Relaxed structures from a DFT study of interstitial O at the Sb core of the 30° Shockley partial in GaSb (F-43m)

They can include metastable forms and reference structures, such as a clean host or a free molecule. Learned potentials proposed many of the starting structures, and made any amorphous part.

The defect in the dipole's cell (Ga288OSb288, charge +2), relaxed in r2SCAN:
577
Lattice="23.1983 -21.2788 1.0439 21.9976 21.2788 -0.9209 0 0 17.3492" pbc="T T T"
Sb 13.512 10.178 -0.392
Ga 16.037 11.051 -0.254
Ga 31.075 11.068 -0.314
Sb 18.602 6.639 -0.203
Sb 26.129 6.626 -0.168
Ga 21.113 7.512 -0.168
Ga 28.625 7.505 -0.224
Sb 21.084 10.17 -0.184
Sb 28.591 10.158 -0.232
Ga 23.59 11.048 -0.179
Sb 16.067 13.716 -0.223
Ga 18.589 14.594 -0.153
Ga 26.092 14.591 -0.173
Sb 23.709 3.086 -0.077
Ga 18.672 3.984 -0.131
Ga 26.203 3.972 -0.104
Sb 23.592 13.707 -0.142
Sb 26.123 17.249 -0.092
Sb 18.658 17.254 -0.061
Ga 21.179 18.154 -0.038
Sb 21.342 -0.45 0.079
Ga 16.462 0.441 0.074
Ga 23.832 0.432 0.056
Sb 19.005 -3.989 0.235
Ga 21.5 -3.104 0.2
Sb 14.012 -0.467 0.179
Ga 14.032 -3.135 0.315
Ga 29.07 -3.096 0.267
Sb 31.692 -7.504 0.433
Sb 34.227 -3.881 0.434
Ga 11.609 -6.819 0.504
Ga 34.21 -6.568 0.534
Sb 11.623 -4.204 0.511
Sb 9.079 -7.578 0.637
O 11.33 2.836 0.741
Ga 6.612 -3.125 0.767
Ga 36.771 -3.042 0.927
Sb 6.66 -0.447 0.929
Ga 4.222 0.483 1.041
Sb 44.598 -0.458 1.177
Ga 42.12 0.445 1.249
Sb 4.564 3.125 1.292
Ga 7.118 3.999 1.326
Sb 36.936 -0.398 1.414
Sb 7.171 6.657 1.462
Ga 37.316 4.053 1.622
Sb 37.356 6.692 1.664
Ga 9.707 7.499 1.682
Sb 34.833 3.214 1.829
Ga 32.362 7.564 1.8
Sb 32.341 10.203 1.826
Ga 12.254 11.094 1.751
Ga 14.964 3.997 1.95
Sb 14.809 6.647 1.854
Sb 29.887 6.634 1.935
Sb 17.31 10.181 1.929
Ga 27.34 11.039 1.945
Sb 10.386 -0.65 2.019
Ga 29.951 3.979 2.006
Sb 22.371 6.627 2.011
Ga 17.329 7.522 1.95
Ga 24.873 7.505 2.002
Sb 24.841 10.161 1.986
Ga 19.825 11.054 1.982
Sb 19.84 13.715 2.02
Sb 27.332 13.692 1.977
Ga 22.349 14.597 2.036
Sb 32.522 -0.44 2.132
Sb 19.939 3.091 2.067
Sb 27.465 3.089 2.067
Ga 22.442 3.971 2.078
Sb 22.403 17.257 2.127
Ga 24.909 18.154 2.102
Sb 25.134 -0.452 2.215
Ga 20.102 0.441 2.25
Ga 27.627 0.434 2.171
Ga 22.761 -17.265 2.34
Sb 17.616 -0.455 2.301
Sb 12.554 2.887 2.255
Sb 20.26 -18.168 2.382
Sb 22.834 -14.609 2.43
Ga 25.344 -13.723 2.434
Ga 22.834 -6.642 2.444
Sb 22.773 -3.985 2.376
Ga 17.756 -3.11 2.406
Ga 25.277 -3.106 2.378
Ga 12.819 0.279 2.411
Ga 17.85 -13.711 2.497
Sb 17.856 -11.061 2.527
Sb 25.37 -11.064 2.472
Ga 20.354 -10.178 2.476
Ga 27.885 -10.184 2.515
Sb 20.332 -7.523 2.462
Sb 27.879 -7.524 2.493
Ga 15.316 -6.666 2.541
Sb 15.273 -4.012 2.492
Sb 30.354 -3.98 2.478
Ga 32.864 -3.057 2.531
Ga 30.395 -6.64 2.575
Ga 10.341 -3.242 2.617
Sb 32.94 -11.099 2.684
Ga 12.85 -10.221 2.664
Sb 12.834 -7.578 2.696
Sb 35.475 -7.504 2.738
Ga 34.81 0.703 2.668
Ga 7.828 -6.71 2.823
Sb 7.848 -4.067 2.882
Ga 38.007 -6.658 2.978
Ga 8.121 0.46 2.991
Sb 38.064 -3.995 3.07
Ga 40.61 -3.13 3.158
Sb 3.053 -0.456 3.212
Ga 0.579 0.457 3.282
Sb 40.888 -0.475 3.401
Ga 38.418 0.391 3.514
Sb 8.44 3.079 3.486
Sb 38.537 3.082 3.737
Sb 10.992 6.59 3.896
Ga 36.112 7.558 3.851
Sb 13.516 10.179 3.947
Ga 33.628 4.169 3.987
Sb 33.59 6.775 3.981
Ga 13.518 7.498 4.006
Ga 31.092 11.052 4.02
Ga 10.966 3.912 4.061
Sb 18.596 6.629 4.138
Ga 28.634 7.516 4.109
Sb 28.596 10.167 4.104
Ga 16.037 11.059 4.086
Sb 16.058 13.727 4.119
Sb 16.178 3.081 4.186
Sb 31.21 3.089 4.159
Ga 18.688 3.972 4.231
Ga 26.206 3.97 4.23
Sb 26.139 6.626 4.167
Ga 21.107 7.509 4.171
Sb 21.084 10.168 4.153
Ga 23.591 11.05 4.158
Sb 23.603 13.71 4.193
Ga 18.58 14.595 4.191
Ga 26.107 14.596 4.162
Sb 26.16 17.258 4.24
Ga 31.281 0.407 4.311
Sb 23.713 3.088 4.256
Sb 18.639 17.256 4.291
Ga 21.156 18.152 4.306
Sb 21.398 -0.45 4.404
Sb 28.809 -0.455 4.394
Ga 23.884 0.436 4.377
Sb 23.996 -18.159 4.504
Ga 26.517 -17.258 4.511
Ga 21.514 -3.104 4.536
Ga 16.32 0.429 4.454
Ga 19.017 -17.273 4.566
Sb 19.085 -14.616 4.649
Sb 26.594 -14.601 4.608
Ga 21.583 -13.724 4.606
Sb 21.602 -11.065 4.642
Ga 24.108 -10.182 4.636
Sb 24.092 -7.525 4.621
Ga 19.079 -6.649 4.633
Ga 26.602 -6.648 4.646
Sb 19.022 -3.995 4.571
Sb 26.546 -3.992 4.569
Ga 29.054 -3.1 4.61
Ga 29.117 -13.72 4.669
Sb 29.156 -11.056 4.697
Ga 16.607 -10.186 4.705
Sb 16.585 -7.537 4.697
Ga 14.036 -3.209 4.698
Sb 13.858 -0.578 4.657
Sb 14.119 -11.087 4.799
Ga 31.681 -10.176 4.822
Sb 31.698 -7.5 4.768
Sb 34.247 -3.883 4.767
Ga 11.545 -6.656 4.851
Ga 34.219 -6.568 4.867
Sb 11.521 -3.988 4.864
Sb 9.07 -7.579 4.975
Ga 6.673 -3.14 5.095
Ga 36.814 -3.085 5.243
Sb 6.922 -0.472 5.205
Ga 34.897 0.697 5.181
Ga 4.421 0.458 5.329
Sb 44.51 -0.458 5.548
Ga 42.029 0.448 5.636
Sb 4.598 3.116 5.614
Sb 37.181 -0.468 5.698
Ga 7.144 3.986 5.654
Sb 7.189 6.651 5.791
Ga 37.34 4.059 5.915
Sb 37.364 6.696 5.998
Ga 9.716 7.512 6.022
Sb 34.872 3.195 6.078
Ga 12.254 11.098 6.087
Sb 14.8 6.619 6.206
Ga 32.355 7.572 6.184
Sb 32.339 10.208 6.185
Sb 12.336 3.019 6.255
Ga 14.86 3.954 6.31
Ga 29.942 3.983 6.306
Sb 22.376 6.628 6.346
Sb 29.88 6.638 6.275
Ga 17.32 7.506 6.291
Ga 24.877 7.504 6.334
Sb 17.306 10.169 6.264
Sb 24.84 10.159 6.323
Ga 19.822 11.046 6.318
Ga 27.339 11.033 6.284
Sb 27.325 13.684 6.321
Sb 32.747 -0.382 6.414
Sb 19.962 3.09 6.414
Sb 27.458 3.088 6.407
Ga 22.458 3.973 6.419
Sb 19.843 13.707 6.353
Ga 22.352 14.594 6.367
Ga 24.919 18.159 6.423
Sb 22.412 17.254 6.452
Sb 17.664 -0.462 6.585
Sb 25.099 -0.455 6.581
Ga 20.14 0.438 6.554
Ga 27.579 0.434 6.553
Sb 20.244 -18.166 6.724
Ga 22.75 -17.263 6.68
Sb 22.77 -3.987 6.719
Ga 17.767 -3.117 6.734
Ga 25.272 -3.108 6.718
Sb 22.827 -14.606 6.769
Ga 17.855 -13.706 6.829
Ga 25.337 -13.713 6.774
Sb 25.371 -11.055 6.808
Ga 20.354 -10.177 6.817
Sb 20.33 -7.523 6.807
Sb 27.888 -7.513 6.828
Ga 22.831 -6.643 6.785
Sb 15.299 -4.054 6.847
Sb 30.378 -3.956 6.809
Ga 12.578 0.406 6.805
Sb 17.857 -11.057 6.867
Ga 27.887 -10.174 6.853
Ga 15.332 -6.699 6.885
Ga 30.407 -6.621 6.907
Ga 32.893 -3.018 6.852
Sb 32.94 -11.09 7.02
Ga 12.849 -10.227 6.967
Sb 12.838 -7.587 6.964
Sb 35.471 -7.501 7.079
Ga 10.311 -3.263 7.145
Ga 7.819 -6.724 7.167
Ga 37.999 -6.653 7.329
Sb 7.818 -4.084 7.255
Sb 38.044 -3.988 7.438
Ga 40.584 -3.117 7.509
Sb 3.108 -0.449 7.47
Ga 7.942 0.484 7.493
Ga 0.631 0.459 7.557
Sb 10.29 -0.672 7.764
Sb 40.765 -0.454 7.797
Sb 8.39 3.099 7.86
Ga 38.275 0.48 7.95
Sb 38.504 3.139 8.086
Sb 10.979 6.585 8.231
Ga 36.11 7.563 8.186
Ga 10.969 3.898 8.304
Ga 33.644 4.007 8.301
Sb 33.626 6.663 8.308
Ga 13.504 7.502 8.341
Sb 13.513 10.18 8.283
Sb 28.591 10.156 8.443
Ga 16.039 11.051 8.421
Ga 31.075 11.065 8.36
Sb 16.178 3.083 8.507
Sb 31.178 3.118 8.486
Sb 18.604 6.637 8.475
Sb 26.129 6.625 8.507
Ga 21.114 7.511 8.508
Ga 28.625 7.504 8.451
Sb 21.084 10.169 8.491
Ga 23.59 11.047 8.496
Sb 16.068 13.717 8.451
Sb 23.591 13.706 8.532
Ga 18.589 14.593 8.521
Ga 26.091 14.589 8.501
Ga 31.409 0.476 8.557
Sb 23.716 3.085 8.601
Ga 18.679 3.983 8.555
Ga 26.208 3.972 8.572
Sb 26.12 17.246 8.581
Sb 18.657 17.254 8.613
Ga 21.177 18.153 8.635
Sb 28.915 -0.445 8.692
Ga 23.838 0.431 8.734
Sb 24.008 -18.158 8.828
Ga 26.528 -17.259 8.829
Sb 21.35 -0.452 8.761
Ga 16.466 0.444 8.75
Ga 19.008 -17.268 8.907
Sb 26.599 -14.602 8.934
Ga 21.579 -13.722 8.945
Sb 19.012 -3.992 8.916
Sb 26.557 -3.982 8.904
Ga 21.505 -3.106 8.878
Ga 29.069 -3.095 8.941
Sb 14.024 -0.489 8.865
Sb 19.079 -14.611 8.989
Ga 29.124 -13.728 8.997
Sb 21.605 -11.064 8.98
Sb 29.156 -11.061 9.03
Ga 24.11 -10.177 8.974
Sb 24.099 -7.52 8.957
Ga 19.067 -6.648 8.976
Ga 26.61 -6.639 8.98
Ga 14.041 -3.153 9.001
Sb 14.097 -11.067 9.139
Ga 16.599 -10.199 9.051
Sb 16.576 -7.55 9.053
Sb 31.691 -7.497 9.106
Sb 34.227 -3.879 9.108
Ga 31.677 -10.172 9.158
Ga 11.611 -6.829 9.181
Ga 34.21 -6.565 9.208
Sb 11.628 -4.215 9.193
Sb 9.078 -7.582 9.312
Ga 6.609 -3.128 9.44
Ga 36.772 -3.041 9.601
Sb 6.649 -0.449 9.599
Ga 4.213 0.485 9.711
Sb 44.596 -0.459 9.849
Ga 42.119 0.445 9.921
Sb 4.557 3.127 9.961
Ga 7.112 3.998 10.017
Sb 36.936 -0.397 10.089
Sb 7.173 6.659 10.138
Ga 37.316 4.053 10.297
Sb 37.356 6.691 10.339
Ga 9.709 7.511 10.356
Ga 12.252 11.099 10.423
Sb 12.358 3.038 10.498
Sb 34.833 3.214 10.504
Sb 14.807 6.635 10.533
Ga 32.363 7.565 10.475
Sb 32.341 10.204 10.501
Ga 14.863 3.975 10.625
Sb 29.888 6.635 10.611
Ga 17.325 7.515 10.627
Sb 17.308 10.176 10.604
Ga 27.339 11.038 10.62
Sb 10.362 -0.673 10.69
Sb 19.948 3.091 10.746
Sb 27.468 3.089 10.743
Ga 29.953 3.979 10.682
Sb 22.373 6.627 10.686
Ga 24.874 7.505 10.676
Sb 24.84 10.16 10.661
Ga 19.822 11.052 10.656
Sb 19.837 13.713 10.695
Sb 27.33 13.69 10.652
Ga 22.347 14.596 10.71
Sb 32.523 -0.439 10.807
Ga 27.63 0.434 10.847
Ga 22.449 3.971 10.754
Sb 22.4 17.255 10.8
Ga 24.905 18.152 10.774
Sb 25.138 -0.453 10.892
Ga 20.101 0.441 10.927
Sb 20.253 -18.168 11.05
Ga 22.749 -17.263 11.003
Sb 17.613 -0.451 10.979
Ga 12.732 0.434 10.972
Sb 22.831 -14.608 11.101
Ga 25.34 -13.718 11.105
Sb 25.368 -11.06 11.144
Sb 20.335 -7.524 11.14
Ga 22.836 -6.642 11.12
Sb 22.777 -3.986 11.053
Ga 17.757 -3.106 11.082
Ga 25.279 -3.106 11.054
Ga 17.851 -13.715 11.174
Sb 17.859 -11.066 11.207
Ga 20.355 -10.179 11.152
Ga 27.881 -10.177 11.185
Sb 27.877 -7.519 11.165
Ga 15.316 -6.665 11.224
Ga 30.393 -6.635 11.248
Sb 15.275 -4.009 11.179
Sb 30.354 -3.976 11.153
Ga 32.864 -3.055 11.206
Ga 12.851 -10.221 11.341
Ga 10.337 -3.262 11.298
Ga 34.811 0.703 11.343
Sb 32.937 -11.089 11.353
Sb 12.835 -7.579 11.375
Sb 35.475 -7.501 11.411
Ga 7.825 -6.714 11.497
Sb 7.84 -4.071 11.555
Ga 38.007 -6.657 11.652
Sb 38.065 -3.994 11.745
Ga 8.101 0.461 11.662
Ga 40.611 -3.129 11.833
Sb 3.047 -0.459 11.882
Ga 0.574 0.455 11.953
Sb 40.889 -0.474 12.076
Ga 38.42 0.391 12.189
Sb 8.41 3.081 12.172
Sb 38.538 3.082 12.411
Ga 36.113 7.558 12.527
Ga 10.984 3.895 12.552
Sb 10.984 6.584 12.553
Sb 13.512 10.182 12.62
Ga 33.63 4.169 12.664
Sb 33.591 6.776 12.657
Ga 13.505 7.503 12.67
Ga 31.094 11.057 12.695
Sb 16.155 3.089 12.834
Sb 31.212 3.089 12.835
Sb 18.596 6.631 12.812
Sb 26.141 6.627 12.842
Ga 21.107 7.509 12.846
Ga 28.636 7.518 12.784
Sb 21.084 10.168 12.827
Sb 28.598 10.17 12.779
Ga 23.59 11.049 12.832
Ga 16.035 11.06 12.759
Sb 16.057 13.727 12.793
Ga 26.105 14.595 12.837
Sb 23.717 3.088 12.933
Ga 18.668 3.974 12.89
Ga 26.209 3.971 12.906
Sb 23.601 13.709 12.867
Ga 18.579 14.595 12.865
Sb 26.154 17.255 12.914
Ga 31.283 0.408 12.987
Sb 18.639 17.256 12.966
Ga 21.157 18.152 12.982
Sb 28.812 -0.455 13.07
Sb 21.397 -0.45 13.08
Ga 16.289 0.444 13.115
Ga 23.883 0.436 13.053
Sb 23.973 -18.158 13.166
Ga 19.019 -17.275 13.24
Ga 26.481 -17.251 13.161
Sb 19.022 -3.993 13.247
Sb 26.548 -3.992 13.246
Ga 21.514 -3.104 13.211
Sb 19.086 -14.618 13.325
Sb 26.588 -14.597 13.276
Ga 21.584 -13.725 13.28
Ga 29.11 -13.706 13.333
Sb 21.603 -11.066 13.318
Ga 24.109 -10.182 13.312
Sb 24.093 -7.525 13.297
Ga 19.08 -6.647 13.309
Ga 26.603 -6.648 13.322
Ga 14.009 -3.117 13.338
Ga 29.055 -3.1 13.287
Sb 13.787 -0.467 13.261
Sb 29.151 -11.046 13.365
Ga 16.607 -10.184 13.383
Sb 16.586 -7.534 13.376
Sb 31.697 -7.495 13.44
Sb 34.247 -3.881 13.442
Sb 14.121 -11.087 13.476
Ga 31.678 -10.169 13.492
Ga 11.547 -6.646 13.528
Ga 34.219 -6.567 13.542
Sb 11.521 -3.974 13.546
Sb 9.072 -7.573 13.65
Ga 6.665 -3.145 13.769
Ga 36.815 -3.084 13.918
Sb 6.912 -0.481 13.876
Ga 34.898 0.697 13.857
Ga 4.413 0.453 13.998
Sb 44.512 -0.458 14.224
Ga 42.031 0.447 14.312
Sb 4.534 3.116 14.261
Ga 7.044 4.006 14.287
Sb 37.183 -0.468 14.373
Sb 7.175 6.662 14.45
Ga 37.344 4.058 14.592
Sb 37.366 6.695 14.673
Ga 9.712 7.514 14.681
Sb 12.311 3.051 14.778
Sb 34.875 3.195 14.754
Ga 12.251 11.097 14.761
Ga 14.832 3.965 14.946
Sb 14.795 6.628 14.869
Sb 29.881 6.64 14.95
Ga 32.355 7.574 14.859
Sb 17.305 10.172 14.937
Sb 32.34 10.211 14.86
Ga 29.942 3.984 14.981
Sb 22.375 6.628 15.02
Ga 17.317 7.509 14.963
Ga 24.877 7.504 15.008
Sb 24.84 10.16 14.997
Ga 19.822 11.047 14.992
Ga 27.339 11.035 14.959
Sb 19.843 13.708 15.027
Sb 27.327 13.688 14.996
Ga 22.352 14.595 15.042
Sb 32.748 -0.383 15.09
Sb 19.952 3.092 15.076
Sb 27.459 3.089 15.083
Ga 22.451 3.972 15.089
Sb 22.413 17.255 15.128
Ga 24.919 18.159 15.1
Sb 17.644 -0.455 15.245
Ga 20.124 0.441 15.221
Ga 27.579 0.434 15.229
Sb 25.099 -0.456 15.256
Sb 20.245 -18.167 15.4
Ga 22.75 -17.263 15.356
Sb 22.828 -14.607 15.444
Ga 25.337 -13.714 15.447
Sb 22.77 -3.987 15.394
Ga 17.758 -3.109 15.403
Ga 25.272 -3.108 15.394
Ga 17.857 -13.708 15.505
Sb 17.859 -11.058 15.542
Sb 25.372 -11.056 15.484
Ga 20.356 -10.177 15.492
Ga 27.888 -10.173 15.528
Sb 20.331 -7.523 15.481
Sb 27.889 -7.512 15.504
Ga 15.322 -6.665 15.546
Ga 22.832 -6.643 15.461
Sb 15.276 -4.01 15.491
Sb 30.379 -3.957 15.485
Ga 32.894 -3.019 15.528
Ga 12.553 0.471 15.473
Ga 12.85 -10.222 15.642
Sb 12.838 -7.581 15.638
Ga 30.409 -6.623 15.584
Sb 32.935 -11.09 15.683
Sb 35.47 -7.502 15.753
Ga 7.821 -6.717 15.842
Ga 10.306 -3.23 15.821
Sb 7.82 -4.077 15.929
Ga 37.999 -6.654 16.004
Sb 38.044 -3.989 16.113
Sb 3.111 -0.449 16.148
Ga 40.585 -3.117 16.185
Ga 0.633 0.458 16.235
Ga 7.93 0.488 16.158
Sb 10.292 -0.638 16.446
Sb 8.27 3.116 16.443
Sb 40.766 -0.454 16.473
Ga 38.277 0.479 16.626
Ga 10.809 3.93 16.723
Sb 38.509 3.139 16.763
Sb 10.965 6.596 16.889
Ga 36.11 7.564 16.86
Ga 33.645 4.007 16.975
Sb 33.626 6.664 16.982
Ga 13.495 7.5 17.003
Sb 16.171 3.079 17.144
Ga 31.409 0.475 17.232
Sb 31.178 3.118 17.16
Sb 28.915 -0.446 17.366
Sb 24.005 -18.159 17.508
Ga 26.524 -17.26 17.51
Ga 19.013 -17.269 17.587
Sb 26.598 -14.604 17.609
Ga 21.581 -13.723 17.621
Sb 24.1 -7.522 17.633
Ga 19.065 -6.645 17.647
Sb 26.558 -3.983 17.579
Sb 19.081 -14.612 17.664
Ga 29.122 -13.728 17.666
Sb 21.606 -11.065 17.655
Sb 29.156 -11.062 17.706
Ga 16.596 -10.189 17.719
Ga 24.112 -10.18 17.651
Sb 16.57 -7.537 17.713
Ga 26.611 -6.641 17.657
Sb 14.097 -11.066 17.812
Ga 31.681 -10.182 17.833
